| compound | symmetry | case | functional | density of states within about 0.4 eV of the Fermi energy [states/eV per atom] |
|---|---|---|---|---|
| NbSe$_{4}$ | P4/mcc | - | PW91 | 0.275 |
| MoReS$_{2}$Te$_{2}$ | Imm2 | In$_{Mo}$ defect, 1/4 substitution | r2SCAN meta-GGA | 0.379 |